Task: estimate the DFT-r2SCAN result for the (100) surface of In<sub>2</sub>CuAgS<sub>4</sub> (I-4, tetragonal) (14.0 Å slab) (remark: doubtful: it includes the strain energy of another functional's geometry).
Answer: γ<sub>surf</sub> 0.9 J m⁻²

Q: What does PET-OMat-S (machine-learned potential) give for the (11-20) surface of In<sub>2</sub>BPSb<sub>2</sub> (P3m1, trigonal) (6.3 Å slab)?
A: The γ<sub>surf</sub> is 0.3 J m⁻².

Task: estimate the AM05 result for the (100) surface of tapiolite ferrous tantalate (9.6 Å slab) (remark: doubtful: it includes the strain energy of another functional's geometry).
Answer: γ<sub>surf</sub> 1.1 J m⁻²

Q: What does revPBE give for the (110) surface of NbP (niobium monophosphide) (I4<sub>1</sub>md, tetragonal) (3.5 Å slab) (remark: doubtful: it includes the strain energy of another functional's geometry)?
A: The γ<sub>surf</sub> is 1.9 J m⁻².

Task: estimate the PET-OMat-S (machine-learned potential) result for the (010) surface of Pb6S5Se (C2/m) (18.9 Å film).
Answer: γ<sub>surf</sub> 0.4 J m⁻²

Task: estimate the DFT-PBEsol result for the (100) surface of NiTiSi<sub>2</sub> (Pmmn, orthorhombic) (7.7 Å slab).
Answer: γ<sub>surf</sub> 1.5 J m⁻²

Q: What does RPBE give for the (100) surface of Ga<sub>3</sub>Ir (P4<sub>2</sub>/mnm, tetragonal) (16.2 Å slab) (remark: doubtful: it includes the strain energy of another functional's geometry)?
A: The γ<sub>surf</sub> is 1.2 J m⁻².

Q: What does MACE-MPA-0+D3(BJ) (machine-learned potential) give for the (010) surface of Ge<sub>2</sub>N<sub>2</sub>O (Cmc2<sub>1</sub>, orthorhombic) (5.8 Å slab)?
A: The γ<sub>surf</sub> is 1.6 J m⁻².

Task: estimate the DFT-PBEsol result for the (11-20) surface of ZrSiC<sub>2</sub> (P6<sub>3</sub>mc, hexagonal) (8.4 Å slab).
Answer: γ<sub>surf</sub> 1.4 J m⁻²

Q: What does PET-MAD-S 1.6 (machine-learned potential) give for the (001) surface of ZnMg (C2/m, monoclinic) (4.6 Å slab)?
A: The γ<sub>surf</sub> is 0.9 J m⁻².

Q: What does DFT-PBEsol give for the (11-20) surface of Sn<sub>2</sub>Mg<sub>2</sub>As<sub>3</sub> (R3m, rhombohedral) (10.1 Å slab) (remark: doubtful: it includes the strain energy of another functional's geometry)?
A: The γ<sub>surf</sub> is 0.5 J m⁻².

Q: What does DFT-r2SCAN give for the (11-20) surface of Mg<sub>2</sub>SSe (R3m, rhombohedral) (4.1 Å slab) (remark: doubtful: it includes the strain energy of another functional's geometry)?
A: The γ<sub>surf</sub> is 0.5 J m⁻².